First-principles data

DFT-r2SCAN run on tetragonal Ca5Mg4Y (space group P4/mmm, tetragonal) finished: formation energy = -0.02 eV per atom
r²SCAN+rVV10 run on monoclinic Fe3Li4NbO12 (space group P2, monoclinic), Fe_Li^{×} center (site 4 of 4), 40-atom cell, from the pure elements (remark: not the ground state; doubtful: it includes the strain energy of another functional's geometry) finished: formation energy = -0.51 eV
DFT-PBEsol run on orthorhombic Al2InN6Sc3 (space group Pmmm, orthorhombic), Sc_In^{×} center, 48-atom cell, from the pure elements finished: formation energy = -4.79 eV
r²SCAN+rVV10 run on monoclinic Ag2GaZn8 (space group C2/m, monoclinic), (001)-oriented surface, 6.3 Å film (remark: doubtful: the k-mesh, or the interpolation on it, may be too coarse) finished: work function = 4.44 eV
DFT (LDA) run on A15 Cr3Ge, Zn_Cr center, 1 in 24 (remark: doubtful: it includes the strain energy of another functional's geometry) finished: substitution energy = 1.65 eV
vdW-DF2 run on orthorhombic sodium tetrafluoroaluminate (space group Cmcm, orthorhombic), (110)-oriented surface, 7.1 Å film finished: electron affinity = 2.56 eV
DFT-r2SCAN run on trigonal C3Si2Ti (space group P3m1, trigonal), Ga_Ti center, 1 in 9 finished: lattice constant a = 3.137 Å, lattice constant c = 7.894 Å, mean distance from the doped site to its 4 nearest neighbours = 2.029 Å, change in volume per atom = -0.203 %
DFT-PBEsol run on tetragonal Co3Ni2Pd (space group P4/mmm, tetragonal), (110)-oriented surface, 3.5 Å film finished: density of states within about 0.2 eV of the Fermi level = 1.352 states/eV per atom, spin polarisation near the Fermi level = -76.78 %, largest spin moment on one atom = 1.957 μB
DFT-PBEsol run on trigonal AsSn2Te (space group P-3m1, trigonal), Cl_Te center (site 2 of 2), 1 in 9 finished: substitution energy = -0.78 eV
DFT-HSE06 run on RuAgSn4 (space group Fmmm), neutral Ag-on-Ru antisite, 24-atom cell finished: density of states within about 0.4 eV of the Fermi level = 0.261 states/eV per atom
r²SCAN+D3(BJ)-ATM run on rhombohedral ordered Ba2Si0.5Ge0.5 (space group R-3m, rhombohedral), (11-20)-oriented surface, 5.5 Å film finished: ionization potential = 2.24 eV
WC run on BaSrLi2Bi2Te6 (space group Pm) finished: hole mass (harmonic mean over directions) = 0.699 m_e
DFT-HSE06 run on orthorhombic CoFe2Sn3 (space group Cmmm, orthorhombic) finished: density of states within about 0.4 eV of the Fermi level = 0.341 states/eV per atom, spin polarisation near the Fermi level = -0.61 %, largest spin moment on one atom = 3.071 μB
DFT-r2SCAN run on tetragonal HfO4W (space group I4_1md, tetragonal) finished: volume = 11.9 Å³ per atom
DFT-HSE06 run on monoclinic In6NiRh5 (space group P2/m, monoclinic), Va_In^{×} center (next to 6 In, 1 Ni and 7 Rh), 24-atom cell, from the pure elements (remark: doubtful: it includes the strain energy of another functional's geometry) finished: formation energy = 2.29 eV
DFT-PBEsol run on tetragonal CoCrPt2 (space group P4/mmm, tetragonal) (remark: doubtful) finished: density of states within about 0.4 eV of the Fermi level = 1.067 states/eV per atom, spin polarisation near the Fermi level = 77.09 %, largest spin moment on one atom = 2.575 μB
HSEsol run on monoclinic CaP4Y2Zr (space group P2/m, monoclinic) finished: density of states within about 0.4 eV of the Fermi level = 0.104 states/eV per atom
r²SCAN+rVV10 run on cubic Co8Mn4PbSn3 (space group Pm-3m, cubic) finished: formation energy = -0.11 eV per atom
DFT-r2SCAN run on rhombohedral AuInPtSr (space group R3m, rhombohedral), Va_Sr^{×} center, 32-atom cell finished: mean outward shift of the defect site's first shell of neighbours = -0.033 Å, largest shift of a host atom = 0.257 Å
DFT (LDA) run on Ag2SnS2Te (space group Cmc21), (100) surface, 18.4 Å film finished: electron affinity = 4.77 eV
DFT-PBEsol run on monoclinic Co2Ge4Hf3 (space group C2/m, monoclinic), Ga_Ge center (3-fold site), 1 in 16 finished: net spin moment of the cell = 0.043 μB, largest spin moment on one atom = 0.385 μB
DFT (LDA) run on trigonal S2SnTe2Zr (space group P3m1, trigonal), Ga_Sn center (next to 6 S), 1 in 8 finished: density of states within about 0.4 eV of the Fermi level = 0.336 states/eV per atom
DFT-r2SCAN run on monoclinic AsNb4P7Ta4 (space group Cm, monoclinic), Va_Nb^{×} center (site 4 of 4), 32-atom cell, from the pure elements finished: formation energy = 4.71 eV
r²SCAN+D3(BJ)-ATM+SOC run on Hf4SiP (space group P4/mcc), Ta substituting for Hf, 1 in 16 (remark: doubtful: it includes the strain energy of another functional's geometry) finished: substitution energy = 0.54 eV
DFT-r2SCAN run on CrNi5Zn4 (space group P4/mmm) finished: lattice constant a = 2.593 Å, lattice constant c = 16.96 Å, density = 8.840 g/cm³, mean distance to the nearest neighbour = 2.487 Å, shortest distance between two atoms = 2.467 Å
DFT-r2SCAN run on HgZn2STe2 (space group P3m1) finished: calculated gap between filled and empty levels = 0.056 eV
PBEsol+SOC run on tetragonal CoTi4Zn3 (space group P4/mmm, tetragonal), (110)-oriented surface, 4.3 Å film finished: surface energy = 1.92 J/m²
HISS run on monoclinic nickel tungstate, P_Ni center, 1 in 4 (remark: not the ground state) finished: calculated widest gap near the Fermi level = 2.211 eV, calculated gap between filled and empty levels = 2.211 eV, net spin moment of the cell = 5 μB, largest spin moment on one atom = 1.794 μB [lab value: undoped NiWO4 (wolframite, P2/c): band gap = 2.97 eV]
DFT-HSE06 run on monoclinic K3Sb2 (space group C2/c, monoclinic), (110)-oriented surface, 12.9 Å film (remark: doubtful: it includes the strain energy of another functional's geometry) finished: surface energy = 0.19 J/m²
DFT-HSE06 run on rhombohedral Al8CaY3 (space group R3m, rhombohedral), Ni_Al center (site 3 of 4), 1 in 32 finished: substitution energy = 0.13 eV
DFT-r2SCAN run on orthorhombic LaMg2Pd (space group Cmcm, orthorhombic), (110)-oriented surface, 11.9 Å film finished: work function = 3.58 eV
DFT-r2SCAN run on monoclinic CoMoNiSi3 (space group Pm, monoclinic) finished: density = 6.120 g/cm³, mean distance to the nearest neighbour = 2.325 Å, lattice constant a = 6.577 Å, lattice constant b = 3.789 Å, lattice constant c = 6.849 Å, β of the conventional cell = 108.7 °